First-principles data

When Mg3UN4 (Cmmm) (gap: HSE06, wavelength: 286, period: 78, width: 24, height: 118) is calculated with Meep, on r2SCAN with the gap of HSE06, the ER of the wire-grid polarizer (WGP) at 286 nm is 10.8 dB and the wire grid polarizer transmission (286 nm) is 77 %.